Computed values

Crystal  Symmetry  Method  Remark  top zone-centre optical mode [cm-1]
Cu2InAlO4 (copper indium aluminum oxide)  R-3m  DFT (PBEsol)  without LO-TO splitting  748
ReSb4  P-1  DFT (PBEsol)  without LO-TO splitting  219
intermetallic Fe4Ni  I4/m  EAM (force field)  without LO-TO splitting  366
C2SiZr  R3m  SevenNet-l3i5 (machine-learned potential)  without LO-TO splitting  735
intermetallic NbW2Mo2  Fmmm  MACE-MPA-0 (machine-learned potential)  without LO-TO splitting  237
TaNbN  P3m1  SevenNet-0 (machine-learned potential)  without LO-TO splitting  466
intermetallic Fe2RhCo  Fm-3m  DFT (PBEsol)  without LO-TO splitting  224
Ni3In2Sb2 (nickel indium antimonide)  C2/m  PET-OMat-S (machine-learned potential)  without LO-TO splitting  239